First-principles data

Ru replacing Al in AlN (total magnetization (μB): 0 for q = +1, 1 for q = 0) was studied in hybrid DFT (HSE06) (remark: such barriers missed their lab check, and real ones can be far lower), where its Marcus capture barrier (electron capture at charge +1) equals 1.34 eV, its classical capture barrier from the configuration-coordinate curves (hole capture at charge 0) equals 1.46 eV and its Marcus capture barrier (hole capture at charge 0) equals 1.28 eV.